First-principles data

TASK predicts that N on O's site near the interface of amorphous HfO2 on amorphous InGa3Zn2O8 (0.6 Å into the amorphous InGa3Zn2O8 from interface 1, at a site bonded to 1 Ga + 1 Hf + 1 Zn) (remark: one site in one model; a metastable level in HSE06; the same calculation in HSE06 missed its lab check) has a (0/-1) charge transition level above the a-InGa3Zn2O8 VBM of 1.60 eV. r2SCAN on r2SCAN+rVV10 geometries gives a C atom (bonded to 4 C; one of 2 alike) of intact adsorbed 2,2,6,6-tetramethyl-3,5-heptanedione (enol) on amorphous Al2O3 with 7.2 OH per nm² (coverage 0.45 per nm²) (remark: one small patch, and a learned potential made the glass; the surface is metastable, as it has a lower form) a ground-state q_Bader(C) of 0.07 e, a Bader charge on core-ionised C, counting the hole's positive charge of -1.01 e, a change in adsorbate Bader electron population from the ground state to the core-hole state (overestimates electron transfer) of 0.07 and a max–min spread in initial-state C 1s chemical shifts among like atoms of 0.25 eV.